Crystal & Symmetry & System & Functional & Average bond length from V to its 7 closest atoms [Å] & Average bond length from Ta to its 7 closest atoms [Å] \\
\hline
monoclinic Al$_{2}$As$_{2}$Sc$_{2}$TaV & Pm, monoclinic & 2/2 superlattice & DFT-PBEsol & 2.699 & 2.759 \\